We ran LAK on r²SCAN geometries on a Zn atom (bonded to 3 O and 1 H; to 3 O without the defect; 1.75 Å from the defect) at interstitial H (charge -1; as H on metal; nearest metals Zn at 1.7 Å, Zn at 1.7 Å, Zn at 2.9 Å, Ga at 3.0 Å and Zn at 3.3 Å) in amorphous indium gallium zinc oxide with an atomic ratio of In:Ga:Zn = 1:3:6 (remark: such values missed their lab check; a learned potential made the glass; usually not the lowest form at this charge; includes a lasting rearrangement of the glass) and found that its C_Q(⁶⁷Zn) is 41.3 MHz. We ran HSE06 on r²SCAN geometries on a Zn atom (bonded to 4 O; 3.81 Å from the defect) at an O vacancy holding one H (charge +1; as H on metal; the missing O was bonded to 1 In and 3 Zn; nearest metals Zn at 1.9 Å, In at 2.1 Å, Zn at 2.3 Å, Zn at 2.8 Å and Zn at 3.2 Å) in amorphous In-Zn-O with In:Zn = 1:3 (remark: such values missed their lab check; a learned potential made the glass) and found that its C_Q(⁶⁷Zn) is 51.2 MHz. When a Zn atom (bonded to 4 O; 3.74 Å from the defect) at an O vacancy holding two H (charge 0; as two H on metals; the missing O was bonded to 3 In and 1 Ga; nearest metals Ga at 1.9 Å, In at 2.3 Å, In at 2.3 Å, In at 2.4 Å and In at 3.5 Å) in amorphous indium gallium zinc oxide with an atomic ratio of In:Ga:Zn = 5:1:3 is calculated with r²SCAN (remark: such values missed their lab check; a learned potential made the glass; the sign means little, as η is near 1), the C_Q(⁶⁷Zn) is 15.5 MHz and the EFG tensor asymmetry is 0.91. We ran LAK on r²SCAN geometries on a Zn atom (bonded to 4 O; 3.35 Å from the defect) at an O vacancy (charge +2; the missing O was bonded to 1 In and 2 Ga; nearest metals Ga at 2.2 Å, In at 2.6 Å, Ga at 3.0 Å, Zn at 3.4 Å and In at 3.5 Å) in amorphous indium gallium zinc oxide with an atomic ratio of In:Ga:Zn = 1:3:2 (remark: such values missed their lab check; a learned potential made the glass; includes a lasting rearrangement of the glass) and found that its C_Q(⁶⁷Zn) is 19.5 MHz. When a Zn atom (bonded to 4 O; to 5 O without the defect; 2.44 Å from the defect) at interstitial H (charge -1; as H on metal; nearest metals Ga at 1.8 Å, In at 2.0 Å, Zn at 2.4 Å, In at 2.5 Å and Ga at 2.8 Å) in amorphous In-Ga-Zn oxide (In:Ga:Zn = 3:2:1) is calculated with HSE06 on r²SCAN geometries (remark: such values missed their lab check; a learned potential made the glass; usually not the lowest form at this charge; includes a lasting rearrangement of the glass), the C_Q(⁶⁷Zn) is -21.0 MHz. We ran LAK on r²SCAN geometries on a Zn atom (with a share of the trapped electrons; neighbours O at 1.91, 2.05 and 2.37 Å; nearest metal Zn at 2.50 Å; 2.4 Å from the defect) at interstitial H (charge -1; as a hydroxyl; nearest metals Zn at 2.3 Å, Zn at 2.4 Å, Ga at 2.5 Å, Zn at 2.5 Å and Zn at 2.6 Å) in amorphous Ga-Zn-O with Ga:Zn = 1:5 (remark: such values missed their lab check; a learned potential made the glass; it may ionize in a larger cell; metals trap two of the electrons, and in HSE06 such forms are almost never as stable as charge +1; includes a lasting rearrangement of the glass; the sign means little, as η is near 1) and found that its C_Q(⁶⁷Zn) is -32.1 MHz and its EFG tensor asymmetry is 0.90. When a Zn atom (bonded to 4 O; 3.37 Å from the defect) at an O vacancy holding one H (charge +1; as H on metal; the missing O was bonded to 3 In and 1 Zn; nearest metals Zn at 1.9 Å, In at 2.2 Å, In at 2.6 Å, In at 2.7 Å and Zn at 2.7 Å) in amorphous In-Zn-O with In:Zn = 1:1 is calculated with LAK on r²SCAN geometries (remark: such values missed their lab check; a learned potential made the glass), the C_Q(⁶⁷Zn) is -28.5 MHz. When a Zn atom (bonded to 4 O at 1.89 to 2.14 Å) in low-density amorphous InGaZnO4 (5.24 g/cm³) (defect-free, quenched sample 6) is calculated with HSE06 on r²SCAN geometries (remark: such values missed their lab check; a learned potential made the glass), the C_Q(⁶⁷Zn) is 27.1 MHz.